Q: What does RPBE + a Boltzmann size-effect model give for Lu$_{2}$Au$_{2}$In [P4/mbm] ((101) top surface, current along [010], single crystal with fully diffuse surfaces) (remark: not checked against measurements; its bulk resistivity comes from a calculation that missed its lab check; the phonons aren't converged; the lattice has imaginary phonons at 295 K in one or more functionals)?
A: The thin-film resistivity at 295 K (5 nm thick) is 71.5 μΩ cm, the thin-film resistivity at 295 K (10 nm thick) is 63.1 μΩ cm and the thin-film resistivity at 295 K (20 nm thick) is 59.0 μΩ cm.